Calculated properties

- Ba₃Pd₃Cu, (001) thin film, thickness t ≈ 15 Å (ordered-cell indices), Au substitution at the outermost Pd sites: PBEsol work function 2.45 eV
- HfZr₆C₂N₅ [#44], O-on-C substitution (O_C) (next to 2 Hf and 4 Zr), site fraction 1/4: r²SCAN+D3(BJ) density of states within about 0.4 eV of the Fermi level 0.276 states/eV per atom
- Cu2CdSiS4 [Pmn21], Sb substituting for Si, 1 in 4: r²SCAN0 calculated gap between filled and empty levels 1.605 eV, net spin moment of the cell 1 μB, largest spin moment on one atom 0.220 μB
- TiSn₂PtS₈ [#10], neutral H interstitial defect (Hᵢ), supercell size: 24 atoms: MS-B86bl density of states within about 0.4 eV of the Fermi level 0.130 states/eV per atom
- B₂AsP [#115]: QSGW median energy of the optical transitions 6.838 eV
- nickel(II) fluoride [#65], Fe-on-Ni substitution (Fe_Ni), site fraction 1/8: r2SCAN substitution energy -0.33 eV
- Mn₂IrCo₃Ga₂ [#115], neutral Co-on-Mn antisite (Co_Mn), vs. pure elements, 32 atoms/cell: PBEsol formation energy 0.70 eV
- SbAlTe₃ [#11]: HSE06 calculated band gap 0.28 eV
- lanthanum fluoride sulfide (112̄0) [#187], thickness t = 8.2 Å: HSE12s electron affinity 3.07 eV
- Pb₃S₂Se (100) [#71], thickness t = 8.4 Å: HSEsol+SOC electron affinity 3.72 eV
- SrAsO₃ [#12]: HSE06 density 5.773 g/cm³, mean distance to the nearest neighbour 2.023 Å, lattice constant a 9.610 Å, lattice constant b 5.545 Å, lattice constant c 5.575 Å, β of the conventional cell 125.4 °
- Hf3Pb [P63/mmc]: HSE06 density of states within about 0.4 eV of the Fermi level 0.652 states/eV per atom
- YNbIr2Sb2 [Pmn21]: PBEsol (remark: without LO-TO splitting) highest zone-center phonon 247 cm-1
- Ga₂AlSb₃ (101̄0) [#186], thickness t = 3.7 Å: HISS+SOC calculated band gap 2.13 eV
- TaCo2NiSi5 [P3m1], (11-20) surface, 7.6 Å film: PET-OMat-S (machine-learned potential) surface energy 1.82 J/m2
- LaScPd₂ (110) [#123], thickness t = 11.9 Å: r2SCAN density of states within about 0.2 eV of the Fermi level 0.817 states/eV per atom
- Ti2Co [I4/mmm]: PBEsol+SOC density of states within about 0.2 eV of the Fermi level 0.892 states/eV per atom, largest spin moment on one atom 0.277 μB, largest orbital moment on one atom, in size 0.013 μB
- ordered InP₀.₄As₀.₄Sb₀.₂ [#8], neutral H interstitial defect (Hᵢ), vs. pure elements, 30 atoms/cell: OFR2 (remark: doubtful: it includes the strain energy of another functional's geometry) formation energy 1.38 eV
- La₃Pd [#63], neutral native La interstitial (Laᵢ), supercell size: 24 atoms: HISS density of states within about 0.4 eV of the Fermi level 0.937 states/eV per atom
- ordered Bi₃Sb₂Se₀.₅S₀.₅ [#12]: r2SCAN (remark: doubtful: the cell and its end members may not have kept one structure) energy of mixing from Bi3Sb2Se and Bi3Sb2S in the Immm structure 0.670 meV/atom
- L12 TiPt₃ [#221], Hf-on-Pt substitution (Hf_Pt), site fraction 1/24: r²SCAN+SOC (remark: doubtful) density of states within about 0.4 eV of the Fermi level 0.606 states/eV per atom
- B20 nickel monosilicide [#198], Cd-on-Ni substitution (Cd_Ni), site fraction 1/16: BEEF-vdW (remark: doubtful: it includes the strain energy of another functional's geometry) substitution energy 4.04 eV
- Mg5SeTe4 [I-4m2]: HSE06 calculated band gap 3.06 eV
- CaMn₂NAs [#63]: HSE06 calculated widest gap near the Fermi level 1.467 eV, calculated gap between filled and empty levels 1.467 eV, largest spin moment on one atom 3.613 μB
- FeCoPt₂ (010) [#8], thickness t = 8.0 Å: vdW-DF-cx density of states within about 0.2 eV of the Fermi level 1.020 states/eV per atom, spin polarisation near the Fermi level -61.11 %, largest spin moment on one atom 3.164 μB
- Ba₄ZrTaRu₂O₁₂ [#166]: MACE-MPA-0 (machine-learned potential) bulk modulus 116 GPa
- Ca3ScAu4 [P4/mmm], Ag substituting for Au (14-fold site), 1 in 16: r2SCAN substitution energy 1.08 eV
- ordered AlAs₀.₅P₀.₃Sb₀.₂ [#6]: PBEsol volume 18.5 Å³/atom
- AgCu₃Al₃ [#160]: LDA density of states within about 0.2 eV of the Fermi level 0.299 states/eV per atom
- Hf2CuGe [P21/m], (010) surface, 5.6 Å film: r2SCAN density of states within about 0.2 eV of the Fermi level 0.809 states/eV per atom
- KLaO₂ [#194], Sr-on-K substitution (Sr_K), site fraction 1/8: MACE-MPA-0+D3(BJ) (machine-learned potential) substitution energy -1.29 eV
- ordered Ta₀.₂₅Nb₀.₇₅P [#8]: RPA@r²SCAN energy of mixing from TaP and NbP in the Cmcm structure 2.053 meV/atom